{"compound": "F-doped Σ5 (310)[001] symmetric tilt grain boundary of bcc Mo", "system": "areal solute density 1/0.78 nm⁻²", "method": "RPBE", "remark": "only its sign in r2SCAN was checked against measurements", "Rice-Wang ΔW_sep per solute, most favorable free-surface site on either side of the fracture (< 0 embrittling) [eV]": -3.65}
{"compound": "C at the Σ13 (431)[-111] symmetric tilt grain boundary in fcc Cu", "system": "one solute atom per 0.98 nm²", "method": "RPBE", "remark": "only its sign in r2SCAN was checked against measurements", "Rice-Wang ΔW_sep per solute, most favorable free-surface site on either side of the fracture (< 0 embrittling) [eV]": 0.17}